Calculated properties

crystal; symmetry; theory; formation energy from the elements [eV atom⁻¹]
orthorhombic Mg5Pt6Zn; Cmmm; r2SCAN meta-GGA; -0.87
Sr2Rh3Sb4; Fmmm; r2SCAN meta-GGA; -0.69
CaMn(SO4)2; C2/m; r²SCAN+U; -2.15
triclinic C24H18BrCo2KO8; P-1; r²SCAN+rVV10; -0.35
orthorhombic FeCo5Ni12; Cmmm; r2SCAN meta-GGA; -0.03
Ag5Te4; P-1; r2SCAN meta-GGA; 0.02
tetragonal MgAg6Sb; P4/mmm; r2SCAN meta-GGA; -0.02
cubic Sb3TeSe3; I-43m; r²SCAN+rVV10; -0.15
monoclinic Na2Cu2Zr3S8; C2/m; r2SCAN meta-GGA; -1.50
orthorhombic Hf4FeGa3; Pmm2; r2SCAN meta-GGA; -0.42
RbPtTeO6; P312; r2SCAN meta-GGA; -1.03
rhombohedral Pd2Bi3; R-3c; r²SCAN+rVV10; -0.20
tetragonal Y2PdPt; P4/mmm; r2SCAN meta-GGA; -1.09
orthorhombic Y2BiNpO8; Cmmm; r2SCAN meta-GGA; -2.88
monoclinic AgSnTe3; C2/m; r²SCAN+rVV10; -0.07
rhombohedral Li2TlBiCl6; R-3; r²SCAN+rVV10; -1.56
monoclinic C4H18B2P2; P21/c; r²SCAN+rVV10; -0.19
orthorhombic CoNi2Pd3; Pmmn; r2SCAN meta-GGA; 0.07
monoclinic MnTiVSe4; Cm; r2SCAN meta-GGA; -1.14
tetragonal Ba2Mg3In5; P-4m2; r2SCAN meta-GGA; -0.37
monoclinic K3In(AsO4)2; C2/m; r2SCAN meta-GGA; -1.82
trigonal RbSnVBr6; P312; r²SCAN+U+rVV10; -1.17
rhombohedral UNpN4; R-3m; r2SCAN meta-GGA; -1.34
monoclinic RbCoVCl6; C2; r²SCAN+U+rVV10; -1.52